Calculated properties

DFT-PBE predicts that akimotoite (magnesium metasilicate) has an E_form of -2.68 eV per atom. In experiments on it, the formation enthalpy is -1486.6 kJ/mol (ilmenite, 298 K).
PBE+D3 predicts that the (010) surface of Cu2SnS3 in Cc (11.4 Å film) has an E_vac − E_CBM of 4.77 eV.